## TaNbC2 in P-6m2, -2.4% biaxial strain in the (0001) plane
r²SCAN+SOC results
density of electronic states g(E) within roughly 0.2 eV on either side of the Fermi level: 0.738 states/eV per atom
average band velocity magnitude at EF: 3.639 10⁵ m/s
ΔE vs. the undeformed cell: 27.89 meV/atom
mean in-plane stress σ∥ (positive = tensile): -16.56 GPa

## BaPbNb2O6 in Fm-3m
MACE-MPA-0 (machine-learned potential) results
G_Hill: 56.48 GPa
Hill-averaged Young's modulus: 152.3 GPa
C11: 274.1 GPa
C12: 113.2 GPa
C44: 44.43 GPa
Poisson's ratio (Voigt–Reuss–Hill average): 0.348

## CdMnB4H16 in Cmm2, in the MgCdB4H16 lattice
HSE06 results
highest spin moment of any atom: 3.979 μB

## NiPdCo2Ge4 in Pm, -0.75% (001) biaxial strain
PBEsol results
unit-cell parameter a: 5.357 Å
lattice constant b: 3.335 Å
lattice parameter c: 6.038 Å
ρ_calc: 8.830 g cm⁻³
mean NN distance: 2.339 Å
shortest Co nearest-neighbour distance: 2.266 Å

## MoReO6 in P42_12, -3% (100) biaxial strain
r²SCAN+rVV10 results
density of electronic states g(E) within roughly 0.4 eV on either side of the Fermi level: 0.150 states/eV per atom

## CdGeAs2 in P3m1, pressure: 2 GPa
CHGNet 0.3.0 (machine-learned potential) results
cell volume per atom: 25.7 Å³/atom

## TiS2 in Pca2_1, in the HfS2 lattice
r²SCAN+rVV10+SOC results
calculated E_gap: 0.60 eV
measured: unstrained TiS2 (CdI2 type, P-3m1): band gap = 0.3 eV (single crystal)

## hcp Ir
LAK results
remark: doubtful
average band velocity magnitude at EF: 5.275 10⁵ m/s

## Mo3Ti in R-3m
PBEsol results
density of electronic states g(E) within roughly 0.2 eV on either side of the Fermi level: 0.785 states/eV per atom
average band velocity magnitude at EF: 5.461 10⁵ m/s

## ReCu2Br6, 2D sheet
PBEsol results
electron affinity (EA): 4.88 eV

## CuAu-ordered Ga0.5Al0.5As in P-4m2, +1% (001) biaxial strain
GFN1-xTB (tight binding) results
frequency of the lowest Γ-point optical mode (negative values denote imaginary frequencies): 59.20 cm^-1

## YMg2PO2 in I4/mmm
PBEsol results
cell volume per atom: 14.7 Å³/atom

## ordered ZnSn0.5Ge0.5N2 in Pc, -2% uniaxial strain parallel to [100]
PBEsol results
cell volume per atom: 12.2 Å³/atom

## PdPt in Fd-3m
PET-MAD-S 1.6 (machine-learned potential) results
ΔE relative to the R-3m configuration: -0.198 meV/atom

## Co3PtGe2Si2 in Pm, pressure: 3 GPa
LDA results
remark: doubtful: the average over energy may be far from the value at the Fermi level itself, and can even change the other way
density of electronic states g(E) within roughly 0.2 eV on either side of the Fermi level: 0.397 states/eV per atom

## Zn3Sb2 in Pn-3m
r²SCAN results
remark: doubtful
density of electronic states g(E) within roughly 0.2 eV on either side of the Fermi level: 0.234 states/eV per atom

## TaTiSi4 in P2_1/m
LDA results
density of electronic states g(E) within roughly 0.4 eV on either side of the Fermi level: 0.402 states/eV per atom

## Pd2Cr4B in Fd-3m
PBE results
net magnetization: 0.33 Bohr magnetons per atom

## ScCuSe2 in I-42d
PBE results
cell volume per atom: 24.8 Å³/atom

## FeRuBi2O6 in R3
MACE-MPA-0 (machine-learned potential) results
frequency of the lowest Γ-point optical mode (negative values denote imaginary frequencies): 75.32 cm^-1

## MoRb4S4 in P-43m
optB88-vdW results
me*: 0.91 m0

## BiInGe2P4 in I-4, in the NaBiGe2P4 lattice
PBE results
mean NN distance: 2.474 Å
average In-site bond length (4 nearest neighbors): 2.724 Å

## ZnSnCd2O4 in Pm
PBEsol+D3(BJ) results
remark: doubtful: it includes the strain energy of another functional's geometry
ΔEf: -1.14 eV per atom

## MoHfN2 in P-6m2
PBE results
cell volume per atom: 10.9 Å³/atom